Simulation summary

1. LiAsO3 (R3c), no spin: GGA-PBE formation energy -1.39 eV/atom